Computed values

r²SCAN with semicore states run on a-InGaZnO4 model prepared by cooling at 270 K/ps, 24 Zn atoms, sample 7, generated by quenching, no defect introduced (remark: such values missed their lab check; a learned potential made the glass) finished: mean absolute ⁶⁷Zn NQCC (C_Q) over all Zn nuclei = 19.8 MHz, mean zinc-67 quadrupolar coupling magnitude C_Q for the 15 atoms with 4 oxygen nearest neighbours = 22.0 MHz, mean zinc-67 quadrupolar coupling magnitude C_Q for the 7 atoms with 5 oxygen nearest neighbours = 14.5 MHz